[HISS+SOC] Tl₂SnZn₂Te₄ (C2/m): calculated band gap = 0.85 eV
[HSE06 hybrid DFT] Rh₂AgGe (P4/mmm): calculated band gap = 0.00 eV
[HISS] Ga2Al4N3As3 (Cm), +1.6% uniaxial strain along [100], other dimensions held (remark: doubtful: this method may have relaxed the cell to another structure than the given one): calculated band gap = 1.07 eV
[DFT-LDA] ordered Rb₂Te₀.₅Se₀.₅ (P4/mmm): calculated band gap = 1.72 eV
[DFT-LDA] BeHgS₂ (P4̄m2): calculated band gap = 0.94 eV
[r2SCAN meta-GGA] HfPt₂Ge₃ (Pm): calculated band gap = 0.00 eV
[r²SCAN-L] Ti3Si (Pm-3n), on the lattice of V3Si: calculated band gap = 0.00 eV
[GW (G0W0 from r²SCAN)] Pb2MgI6 (P-31m): calculated band gap = 3.80 eV